molybdenum (Im-3m), suspended (111)-oriented film, 1.37 nm in thickness,, d = 15 ML, current parallel to [1-21], T = 300 K by PBEsol + non-self-consistent spin-orbit coupling on rescaled r2SCAN geometries (remark: not checked against measurements) → ballistic conductance per unit width for a Fermi level shift of -0.2 eV 10.9 G₀/nm, ballistic conductance per unit width for a Fermi level shift of -0.1 eV 8.82 G₀/nm, ballistic conductance per unit width for a Fermi level shift of +0.1 eV 8.21 G₀/nm, ballistic conductance per unit width for a Fermi level shift of +0.2 eV 7.06 G₀/nm
HfF4 on Ru(0001) precovered with 0.25 ML O in hcp sites, (2×2) cell, undissociated, 0.99 molecules/nm² by rev-vdW-DF2 → minimum Hf-O distance between adsorbate Hf and surface O 2.20 angstrom
pristine (001) facet of C54-type TiSi2, Cl atom (bonded to Zr, and to Ti of the surface; Cl-Zr 2.77 Å, Cl-surface Ti 2.64 Å; one of 2 alike) of intact adsorbed ZrCl4, adsorbate coverage of 0.64 per nm² by RPBE ΔSCF on r2SCAN+rVV10 geometries (remark: its lab check passed, but had no case like this; the thin slab distorts; the surface is metastable, as it has a lower form; partly dissociated, with a bond stretched by over 18%) → chlorine 2p3/2 electron binding energy below the Fermi level after calibration against a single experimental peak 198.64 eV
monoclinic hafnium(IV) oxide, substitutional In impurity at the Hf site, charge 0, spin 1/2, about C1 symmetry, nucleus: O with 2 Hf at 2.03 to 2.08 Å and 1 In at 2.09 Å, 2.72 Å from the atom with the most spin by HSE06 (remark: a lower, rearranged state exists) → ¹⁷O HFC principal value Aii (lowest in magnitude) -1.04 MHz, oxygen-17 hyperfine interaction tensor eigenvalue with the middle absolute value -1.06 MHz, ¹⁷O A-tensor eigenvalue of largest magnitude -16.9 MHz, core correction A1c to the ¹⁷O Fermi-contact hyperfine coupling 4.30 MHz
(101) surface of α-cristobalite SiO2 with a single-silanol density of 4.9 nm⁻², O atom (in Cl3GeH2HfO3; bonded to H and Ge; accepting an H bond from O, donating an H bond to O; one of 2 alike) of the adsorbed product of the step Ge-O-H* + HfCl4 → Ge-O-HfCl3* + HCl (earlier: GeCl4 binds at O-H and loses Cl as HCl, then H2O replaces the grafted group's Cl with OH, releasing HCl (three times)), adsorbate coverage of 0.61 per nm² by r2SCAN on r2SCAN+rVV10 geometries (remark: the product may have lower forms) → net Bader charge of the oxygen atom in the ground state -1.31 e, Bader charge of O with the core hole (hole charge included) -0.82 e, ΔN_Bader of the adsorbate (core-hole state minus ground state, overestimates charge transfer) 0.18, spread of initial-state O 1s binding-energy shifts over like sites (maximum minus minimum) 0.10 eV
sodium–tungsten neutral-atom pair in isolation, lowest electronic state found, unrestricted calculation by scalar-relativistic Hartree-Fock (remark: unlike r2SCAN's) → net number of unpaired electrons at 1.1 Å 5, net number of unpaired electrons at 1.2 Å 5, net number of unpaired electrons at 1.3 Å 5, net number of unpaired electrons at 1.4 Å 5, net number of unpaired electrons at 1.5 Å 5
antiparallel bilayer of CdI2-type CaCl2 on InSe sliding from AbbA BaC to AbbA CbA stacking, stacking sequence read from the bottom up, capital letters denote anions, lattice-matched by strain by rev-vdW-DF2 (remark: not checked against measurements) → in-plane lattice parameter a 4.048 angstrom, change in the electrostatic potential jump, upper minus lower vacuum 81.3 mV, half the magnitude of the change in 2D out-of-plane polarization on switching 0.360 pC/m
HfSiO4 (I41/amd), vacancy of O next to a vacancy of O, charge -3, spin 1/2, about C1 symmetry, nucleus: O with 1 Si at 1.71 Å and 2 Hf at 2.08 to 2.17 Å, 3.76 Å from the atom with the most spin by DD-PBE0 on HSE06 geometries → a_iso(¹⁷O) -22.5 MHz, oxygen-17 anisotropic hyperfine constant b, defined by A∥ = a + 2b -2.63 MHz, spin-up minus spin-down electron count in the atom's Voronoi cell 0.020 electrons
InGaZnO4 in a low-density amorphous state at 5.53 g/cm³, O atom (bonded to 1 In and 2 Ga; 1.97 Å from the defect) at interstitial H (charge -1; as a hydroxyl; nearest metals Ga at 2.3 Å, Ga at 2.4 Å, Ga at 3.0 Å, Ga at 3.0 Å and Ga at 3.1 Å) by LAK on r2SCAN geometries (remark: such values missed their lab check; a learned potential made the glass; metals trap two of the electrons, and in HSE06 such forms are almost never as stable as charge +1; includes a lasting rearrangement of the glass) → C_Q(¹⁷O) 4.12 MHz
wurtzite-structure Al0.75Sc0.25N with 6.25% cation-site occupancy by zirconium and 2.08% charge-compensating metal-site vacancies, zero stress, single Al32Sc12Zr3N48 SQS, monodomain state by GGA-PBEsol (remark: not checked against measurements) → elastic modulus C11 286 GPa, elastic modulus C12 150 GPa, elastic modulus C13 126 GPa, elastic modulus C33 193 GPa, elastic modulus C44 100 GPa
perovskite-phase SrSnO3, film orientation: (001), biaxial strain: -3%, SG: I4/mcm, axes: pseudocubic, a ≤ b by PBEsol on r2SCAN+rVV10 geometries (remark: not checked against measurements) → mean Born effective charge Z*aa of O -2.21 e, avg. O Born effective charge (BEC, bb component) -2.21 e, site-averaged BEC of O along c -2.38 e
amorphous In-Zn-O with In:Zn = 1:1, Zn atom (neighbours O at 1.93, 1.96, 2.00 and 2.01 Å; nearest metal Zn at 2.79 Å; 2.26 Å from the defect) at an O vacancy (charge +2; the missing O was bonded to 1 In and 3 Zn; nearest metals Zn at 2.3 Å, Zn at 2.3 Å, Zn at 2.5 Å, In at 2.5 Å and Zn at 3.0 Å) by HSE06 ΔSCF on r2SCAN geometries (remark: not checked against measurements; a learned potential made the glass; without the cell's charged background, about 0.2 eV higher per unit of positive charge) → ΔEB(Zn 2p) with respect to the pristine-film Zn average 0.37 eV